Computed values

We ran r2SCAN meta-GGA on I trapped at a vacancy in Al (Fm-3m) (I next to 12 Al) (remark: not checked against measurements; the small cell strains the interstitial, raising its energy) and found that its E$_{b}$ of interstitial I to the vacancy (no ZPE, E$_{b}$ > 0 for attraction) is 4.06 eV and its vacancy trapping energy of interstitial iodine with zero-point correction (positive when trapping is favorable) is 4.06 eV.